* gaseous SiFCl2, name: dichlorofluorosilyl radical: binary-encounter-Bethe (BEB) theory on G0W0 levels//ωB97X-D3(BJ) (remark: not checked against measurements) total electron-impact ionization cross section at 10 eV 0.0154 Å², total electron-impact ionization cross section at 12 eV 0.179 Å², total electron-impact ionization cross section at 15 eV 1.09 Å², total electron-impact ionization cross section at 20 eV 3.36 Å², total electron-impact ionization cross section at 30 eV 6.71 Å², total electron-impact ionization cross section at 50 eV 9.54 Å²
* V_O near the Al₂SiO₅/GaN(0001) interface, 2.4 Å into the amorphous Al2SiO5 from interface 1, the Ga face, (0001), of GaN against Al2SiO5, total charge 0, reaction: Si-Si + H2 → Si-H + H-Si: HSE06 + transition-state theory with a kT/h prefactor (remark: one path at one site in one model; the reactants have a lower arrangement; not checked against measurements) log10 of the ZPE-corrected forward rate constant in s⁻¹ at 125 °C 6.3, log10 of the ZPE-corrected forward rate constant in s⁻¹ at 400 °C 9.2
* gaseous Ni(OH)(hfac)⁺, doublet, cation of: (hexafluoroacetylacetonato)(hydroxo)nickel: ωB97X-D3(BJ) (remark: a ground state's spin is unsure) Hirshfeld atomic charge of Ni 0.53 e, Hirshfeld charge of the hydroxo ligand -0.09 e, Hirshfeld charge on the hexafluoroacetylacetonate (hfac) ligand 0.56 e, Hirshfeld Nα − Nβ for the Ni atom 1.55, Hirshfeld spin on the coordinated OH group 0.36, Hirshfeld spin population on the hfac ligand -0.91
* single Ge vacancy in the near-interface region of HfO₂ on (001)-oriented Ge, at a depth of 7.5 Å in the Ge from interface 1, between its upper (001) surface and HfO₂, site bound to 4 Ge: DFT (r2SCAN) (remark: one site in one model; one charge is only metastable; includes a wider rearrangement of the stack; a nearby site is lower; a lower state of another sort isn't counted; the same calculation in HSE06 missed its lab check) thermodynamic transition level ε(+1/0) relative to the Ge valence band maximum -0.47 eV
* W (Pm3̄n), Brᵢ, p(HBr) = p(H₂) = 1 bar, assuming no compound formation: DFT (r2SCAN) (remark: not checked against measurements) log10 of the equilibrium concentration of dissolved Br in atoms per host atom at 100 °C -137.9, log10 of the equilibrium concentration of dissolved Br in atoms per host atom at 400 °C -79.0, log10 of the equilibrium concentration of dissolved Br in atoms per host atom at 800 °C -51.7
* a shorted capacitor of polar (Pca21) HfO2 (001) between N-ended VN(111) electrodes, 8 cation planes thick, rock-salt VN strained to fit the film, abrupt single-domain model, polarization counted from cubic fluorite: r²SCAN+rVV10 (remark: this method missed its lab check; an electrode reconstructed; includes any change in the interface's bonding) change in electron Schottky barrier height on polarization reversal (P away from minus toward the electrode) -2.05 eV, screening length λ_eff -0.117 Å
* amorphous ternary oxide containing gallium and zinc in a mole ratio of 1 to 2, O atom (neighbours Ga at 1.83 Å (which has 4 O), Ga at 1.84 Å (4 O), Zn at 2.13 Å (4 O); 3.5 Å from the defect) at an O vacancy (charge +2; the missing O was bonded to 1 Ga and 2 Zn; nearest metals Ga at 1.9 Å, Zn at 2.6 Å, Zn at 3.0 Å, Ga at 3.0 Å and Zn at 3.6 Å): r²SCAN with half a core hole (remark: such values missed their lab check; a learned potential made the glass) shift in the O K-edge absorption threshold with respect to the same atom without the defect -0.64 eV, O K-edge NEXAFS centroid shift referenced to the same atom without the defect -0.04 eV
* InP, (V_In–S_P) defect complex, lowest-energy structure taken separately for each charge: DD-r²SCAN minimum eigenvalue of the elastic dipole tensor P(q = -1), electron chemical potential at the VBM (positive for a defect that expands the host) -9.2 eV, middle of the three eigenvalues of the elastic dipole P, charge state q = -1, Fermi level pinned at the VBM, P > 0 for expansion -5.4 eV, largest elastic dipole eigenvalue at charge -1, Fermi energy at the valence-band maximum (positive if the lattice expands) -3.8 eV
* amorphous Ga-Zn oxide (Ga:Zn = 5:1), O atom (bonded to 1 Ga and 2 Zn; 3.85 Å from the defect) at an O vacancy holding two H (charge +2; as one H on metal and a hydroxyl; the missing O was bonded to 3 Ga; nearest metals Ga at 1.6 Å, Ga at 2.6 Å, Ga at 3.0 Å, Ga at 3.3 Å and Ga at 3.3 Å): DFT (r2SCAN) (remark: not checked against measurements; a learned potential made the glass; without the cell's charged background, about 0.2 eV higher per unit of positive charge; with the core hole its sign may differ) O 1s BE shift (initial state only) vs. mean O BE of the defect-free film -0.12 eV, initial-state O 1s core-level binding energy shift relative to the same atom in the defect-free structure 0.19 eV
* GaN, (Cd_Ga–Al_Ga) defect complex, charge 0, spin 1/2, about Cs symmetry, nucleus: Cd with 4 N at 2.14 to 2.26 Å, part of the defect, 2.26 Å from the atom with the most spin: r²SCAN on HSE06 geometries N↑ − N↓ in the atom's Voronoi cell 0.035 electrons
* Al₂O₃(11̄02) (α phase, hydroxylated, terminal OH: 4.1 nm⁻², bridging OH: 4.1 nm⁻²), surface Al atom (bonded to 5 O, and to O of the adsorbate; 1.7 Å below the adsorbate-free surface's top heavy atom) beside intact adsorbed MeOH, surface concentration Γ = 0.82 nm⁻²: r²SCAN+rVV10 shortest Al-O bond distance 1.78 Å, maximum Al–O bond length 1.99 Å, surface–adsorbate Al–O bond length 1.92 Å
* a-In–Ga–Zn–O with cation ratio In:Ga:Zn = 4:1:1, In atom (bonded to 6 O; 2.79 Å from the defect) at interstitial H (charge +1; as a hydroxyl; nearest metals Ga at 2.6 Å, In at 2.6 Å, In at 2.8 Å, In at 3.0 Å and In at 3.3 Å): LAK on r²SCAN geometries (remark: such values missed their lab check, which had only other elements; a learned potential made the glass; the structure isn't a minimum in HSE06; includes a lasting rearrangement of the glass) QCC C_Q for In-115 -162 MHz
* oxygen interstitial (O_i) in amorphous Ga-Zn oxide with Ga:Zn = 1:1, site hosting a peroxide anion at net defect charge 0, cation–O distances 1.93 Å (Ga) and 2.02 Å (Zn) for one atom, 1.96 and 1.96 Å (both Zn) for the other: HISS (remark: a learned potential made the glass; not checked against measurements, and a related check on crystals missed; a single hole may be bound too weakly; one site in one model; may include the glass's own relaxation) (0/1−) defect level below the bottom of the conduction band 1.51 eV, (1−/2−) defect level below the bottom of the conduction band 2.08 eV, (0/1−) defect level above the top of the valence band 2.55 eV, (1−/2−) defect level above the top of the valence band 1.99 eV
* amorphous In-Zn oxide (In:Zn = 1:5), O atom (bonded to 1 In and 3 Zn; 2.40 Å from the defect) at an O vacancy (charge +2; the missing O was bonded to 1 In and 2 Zn; nearest metals In at 2.1 Å, Zn at 2.3 Å, Zn at 2.4 Å, Zn at 3.1 Å and Zn at 3.1 Å): DFT (r2SCAN) (remark: not checked against measurements; a learned potential made the glass; without the cell's charged background, about 0.2 eV higher per unit of positive charge; with the core hole its sign may differ) O 1s BE shift (initial state only) vs. mean O BE of the defect-free film 0.41 eV, initial-state O 1s core-level binding energy shift relative to the same atom in the defect-free structure 0.37 eV
* diamond cubic Si (Fd-3m), Ga on Si's site next to In on Si's site, net spin 0 μB at charge 0 and 1 μB at charge -1: HISS (remark: such values missed their lab check) classical (Franck-Condon) emission energy for radiative electron capture at charge 0 0.32 eV, vertical photoionization energy for electron emission from charge state -1 0.86 eV, vertical transition energy for radiative hole capture, initial charge state -1 0.56 eV, vertical optical ionization energy, hole to the valence band, initial charge state 0 1.10 eV
* decomposition of the OH adsorbate to H and O adatoms on mixed Si/Ti-terminated Ti₅Si₃(0001): rev-vdW-DF2 (remark: this method missed its lab check; the program warned about an electronic state) barrier height from the adsorbed reactant to the transition state 0.51 eV
* monoclinic ZrO2 (P21/c), Si on Zr's site next to Sr on Zr's site, charge -2, C1 symmetry, local vibrational mode: the 3rd highest of 3, mainly a stretch of O-Si: DFT (r2SCAN) (remark: its lab check passed, but had no case like this; the structure may be metastable in r2SCAN) change in harmonic wavenumber when the defect's silicon-28 atom is replaced by silicon-30 -5.4 cm-1, ¹⁶O → ¹⁸O isotope shift of the harmonic frequency for an O atom 1.66 Å from the defect Si atom -30.4 cm-1
* O_3≡Si• defect near the SiO₂/Si(001) interface (model 2), 2.6 Å into the amorphous SiO2 from interface 1, total charge 0, reaction: Si-Cl + H2O → Si-OH + HCl: DFT (r2SCAN) (remark: one path at one site in one model; not checked against measurements) initial-state energy relative to the isolated neutral passivated site and gas-phase H₂O -0.32 eV, TS energy vs. isolated neutral passivated site + H₂O(g) 0.82 eV, energy of the reaction end point, taking the isolated charge-neutral passivated site plus H₂O(g) as zero -0.74 eV
* Ti_1 on clean TaC(100): r²SCAN+rVV10 (remark: this method missed its lab check on metal adatoms; functionals disagree on its spin) adsorption energy referenced to the isolated gas-phase atom (negative if bound) -3.515 eV
* 4H-SiC, H interstitial next to a vanadium-for-Si substitution, 4H, q = -1, approximately C_3v: RPBE at r²SCAN's lattice H-V bond distance at the defect site 1.684 Å
* ordered Ga₀.₈₇₅Al₀.₁₂₅As (F4̄3m), Ru_Ga, ordered alloy, lattice site 4a, coordination shell As ×4 at avg. 2.46 Å, best-case growth for forming this defect, Δμ(Ru) = -0.6 eV, Δμ(Ga) = -0.53 eV w.r.t. the pure elements: r²SCAN with HSE06 band edges (remark: the defect may not keep this charge in a larger cell; not checked against measurements) formation energy in the -2 charge state with the Fermi level at the valence band maximum 5.45 eV
* SiFI* → SiI* + F* on the Mo/Si-terminated (110) surface of tetragonal MoSi₂: harmonic transition-state theory on RPBE//rev-vdW-DF2 (remark: only an estimate, as no saddle converged) log10 of the forward rate constant in s⁻¹ at 200 °C 0.4, log10 of the forward rate constant in s⁻¹ at 300 °C 2.6, log10 of the forward rate constant in s⁻¹ at 400 °C 4.1, lg(k_rev/s⁻¹) at 300 °C, site-normalised, unit coverages 4.9
* bare Ir(111), surface Ir atom (bonded to 9 Ir, and to O of the adsorbate; 0.1 Å above the adsorbate-free surface's top heavy atom; one of 2 alike) beside the adsorbed product of the step OMe* → H2C=O* + H* (earlier: OMe is adsorbed alone), coverage 0.98 per nm²: r²SCAN ΔSCF on r²SCAN+rVV10 geometries (remark: the product may have lower forms) Ir 4f7/2 core-level binding energy relative to EF (calibrated against one experimental peak) 60.59 eV, XPS chemical shift of Ir 4f7/2 from the substrate component -0.21 eV, Ir 4f7/2 CLS in the initial-state approximation, relative to the substrate peak -0.24 eV, ΔBE_final(Ir 4f7/2) vs. substrate peak 0.03 eV
* amorphous In-Ga-Zn oxide (In:Ga:Zn = 10:1:1), O atom (bonded to 3 In and 1 Ga; 2.51 Å from the defect) at an O vacancy with one H 2.5 Å away (charge -1; as H on metal; the missing O was bonded to 2 In and 1 Ga; the metals nearest to the vacant site are In at 1.4 Å, Ga at 1.6 Å, In at 2.2 Å, In at 3.2 Å and In at 3.5 Å): HSE06 on r²SCAN geometries (remark: such values missed their lab check; a learned potential made the glass; metals trap two of the electrons, and in HSE06 such forms are almost never as stable as charge +1; the sign means little, as η is near 1) oxygen-17 quadrupolar coupling C_Q -2.74 MHz
* gas-phase dissociative electron attachment e⁻ + ScCl3(NCMe) → ScCl3⁻ + MeCN, NCMe: acetonitrile: CCSD(T)//ωB97X-D3(BJ) (remark: not checked against measurements) thermodynamic energy threshold E_thr at 0 K -0.26 eV
* α-quartz SiO2 (P3221), C on Si's site next to Zr on Si's site, charge +1, spin 1/2, about C1 symmetry, nucleus: O with 1 Si at 1.68 Å, with the most spin: r²SCAN on HSE06 geometries (remark: in a test radical the isotropic part was over 25% off the all-electron value) isotropic ¹⁷O HFCC -96.0 MHz, anisotropic ¹⁷O hyperfine coupling constant b (A∥ = a + 2b) -130 MHz
* Ni (Fm3̄m), freestanding 1.21 nm (100) film, 7-layer slab: RPBE on rescaled PBEsol geometries (remark: not checked against measurements) per-atom excess energy E_exc vs. bulk (0 K) 0.221 eV/atom, excess energy per unit nominal surface area at 0 K 1.96 J m⁻²
* NbN (P6̄m2), Ni_Nb, chemical potentials bounded by the elemental phases or spontaneous vacancy formation, competing compounds not considered: optB86b-vdW on r²SCAN geometries (remark: not checked against measurements) defect formation energy of dissolved Ni, Nb-rich chemical potentials, bulk Ni reference 3.46 eV, defect formation energy of dissolved Ni, N-rich chemical potentials, bulk Ni reference 0.79 eV
* Ge-doped BAs (F-43m, 6.25% of As sites substituted, 2.3×10²¹ cm⁻³), periodically repeated neutral dopants, lattice constants fixed at the undoped r2SCAN values, no SOC: LAK on r²SCAN geometries (remark: not checked against measurements; the Fermi level is uncertain) penetration of the Fermi level into the valence band 0.544 eV, energy difference between the conduction band edge and the Fermi level (Ec − EF) 2.165 eV
* MgO (Fm-3m), Pb on Mg's site, charge +2, no free-carrier scattering, 1e20 defects/cm³: r²SCAN + T-matrix and Boltzmann transport (remark: this method missed its lab check on dopants that give free carriers; the defect's scattering is probably a little low) κL (300 K, defect IFC perturbation only) 45.6 W m-1 K-1
* Al on Si's site near the interface of SiO2 on the polar faces of Al0.25Ga0.75N, 3.8 Å into the amorphous SiO2 from interface 2, the N face, (000-1), of Al0.25Ga0.75N against SiO2, at a site bonded to 4 O: hybrid DFT (HSE06) (remark: one site in one model; this method missed its lab check) isotropic hyperfine coupling constant A_iso of the 17O nucleus with the most spin density, charge state 0 -33.1 MHz
* hydroxylated (0001) surface of wurtzite ZnO with 5.6 bridging OH groups per nm², Cl atom (bonded to Zn of the surface) of reacted AlCl3 (split into AlCl2 (on O and Zn) and Cl (on Zn)), surface concentration Γ = 0.92 nm⁻²: HSE06 ΔSCF on r²SCAN+rVV10 geometries (remark: its lab check passed, but had no case like this; the slab has an unscreened polarization field; the slab's own field lowers the top's lines by roughly 0.2 eV against the substrate's; other products may be lower) BE(Cl 2p3/2) relative to E_vac of the surface prior to adsorption (single-line experimental calibration) 201.45 eV